First-principles data

At the r2SCAN level, TiTaSi2 [Pmm2] shows a density of states within about 0.2 eV of the Fermi level of 0.486 states/eV per atom.
According to PBEsol, Ru3VZr2Si3 [Amm2] has a density of states within about 0.2 eV of the Fermi level of 0.663 states/eV per atom, a spin polarisation near the Fermi level of 14.89 % and a largest spin moment on one atom of 0.831 μB.
At the PBEsol level, SnVSr2S6 [P-3m1] (under an applied pressure of 3 GPa) shows a density of states within about 0.2 eV of the Fermi level of 0.320 states/eV per atom, a spin polarisation near the Fermi level of 90.83 % and a largest spin moment on one atom of 1.038 μB.
At the SCAN level, PdTiZr2Si4 [Pm] (-2.4% equibiaxial strain in (010)) shows a density of states within about 0.2 eV of the Fermi level of 0.416 states/eV per atom.
At the PBEsol level, PtS2 [Pnnm] shows a density of states within about 0.2 eV of the Fermi level of 0.443 states/eV per atom.
At the PBEsol level, a sheet of TiBr3 (on the lattice of TiCl3) shows a density of states within about 0.2 eV of the Fermi level of 0.581 states/eV per atom and a largest spin moment on one atom of 0.710 μB.
At the LAK level, TaVCrC [P-3m1] (at 3 GPa) shows a density of states within about 0.2 eV of the Fermi level of 0.535 states/eV per atom.
At the WC level, Cd4SnSe5 [I4/mmm] shows a density of states within about 0.2 eV of the Fermi level of 0.145 states/eV per atom.
At the r2SCAN level, HgAuH3 [Pm-3m] shows a density of states within about 0.2 eV of the Fermi level of 0.381 states/eV per atom.
According to PBEsol, MoCrB8 [C2/m] (+2% equibiaxial strain in (010)) has a density of states within about 0.2 eV of the Fermi level of 0.091 states/eV per atom, an energy relative to the unstrained cell of 14.77 meV/atom and a mean in-plane stress, positive in tension of 14.94 GPa.
At the PBEsol level, AgCoRhNb [Pmmm] ((001) biaxial strain, ε∥ = +3%, ε⊥ = 0) shows a density of states within about 0.2 eV of the Fermi level of 0.290 states/eV per atom, a mean Fermi velocity of 3.496 10⁵ m/s, an energy relative to the unstrained cell of 36.38 meV/atom and a mean in-plane stress, positive in tension of 13.19 GPa.
At the PBEsol level, NbTa2N3 [P-6] (+1% equibiaxial strain in (10-10)) (remark: doubtful) shows a density of states within about 0.2 eV of the Fermi level of 0.110 states/eV per atom.
According to LDA, K2Ge2CS [P3m1] (keeping the K2Sn2CS lattice) has a density of states within about 0.2 eV of the Fermi level of 0.643 states/eV per atom.
According to PBE+D3(BJ), VBiTe4 [P-6m2] has a density of states within about 0.2 eV of the Fermi level of 0.578 states/eV per atom, a spin polarisation near the Fermi level of -26.11 % and a largest spin moment on one atom of 0.816 μB.
According to PBEsol, Na6CSe [Pmmm] has a density of states within about 0.2 eV of the Fermi level of 0.297 states/eV per atom.
According to rev-vdW-DF2, B2 PtSc [Pm-3m] has a density of states within about 0.2 eV of the Fermi level of 0.627 states/eV per atom, a mean Fermi velocity of 6.866 10⁵ m/s, a shear modulus (Hill average) of 44.48 GPa, a Young's modulus (Hill average) of 121.2 GPa, an elastic constant C11 of 185.8 GPa and an elastic constant C12 of 128.0 GPa.
At the MS2 level, AsTe [Fm-3m] (remark: doubtful) shows a density of states within about 0.2 eV of the Fermi level of 0.566 states/eV per atom and a mean Fermi velocity of 14.41 10⁵ m/s.
At the LAK level, WMoN2 [Pmm2] (-1.5% uniaxial strain along [100]) shows a density of states within about 0.2 eV of the Fermi level of 0.505 states/eV per atom and a mean Fermi velocity of 5.604 10⁵ m/s.
At the PBE+D4 level, Ag4SrAsSb [R3m] (-2.4% uniaxial deformation along [0001], cell otherwise fixed) shows a density of states within about 0.2 eV of the Fermi level of 0.140 states/eV per atom, an energy relative to the unstrained cell of 3.382 meV/atom and a uniaxial stress, positive in tension of -2.177 GPa.
According to RPBE, rock-salt TiN [Fm-3m] has a density of states within about 0.2 eV of the Fermi level of 0.436 states/eV per atom and a mean Fermi velocity of 6.876 10⁵ m/s.
According to PBE, FeMnSr2O6 [Fm-3m] (under an applied pressure of 5 GPa) (remark: doubtful) has a density of states within about 0.2 eV of the Fermi level of 0.253 states/eV per atom and a spin polarisation near the Fermi level of 48.87 %.
According to LDA, ScN [Fm-3m] (+2% uniaxial deformation along [111], cell otherwise fixed) has a density of states within about 0.2 eV of the Fermi level of 0.033 states/eV per atom, an energy relative to the unstrained cell of 5.818 meV/atom and a uniaxial stress, positive in tension of 9.000 GPa.
According to WC, CuZr [R-3m] has a density of states within about 0.2 eV of the Fermi level of 1.046 states/eV per atom and a mean Fermi velocity of 3.967 10⁵ m/s.
At the PBEsol level, B2 AlRu (+1% equibiaxial strain in (111)) shows a density of states within about 0.2 eV of the Fermi level of 0.793 states/eV per atom, a mean Fermi velocity of 5.569 10⁵ m/s, an energy relative to the unstrained cell of 3.641 meV/atom and a mean in-plane stress, positive in tension of 4.332 GPa.